formula & space group & system & functional & total magnetic moment per atom [μB per atom] \\
\hline
Cs2RuF2IBr3 & Fmm2 & - & DFT-HSE06 & 0.22 \\
FeCu2Al4(0001) surface & R-3m & 19.7 Å film & PBEsol+SOC & 0.07 \\
SrCeI4(100) surface & C2/c & 4.2 Å film & DFT-r2SCAN & 0.33 \\
Fe4Co3PtNi2(010) surface & Amm2 & 5.4 Å film & DFT-HSE06 & 2.06 \\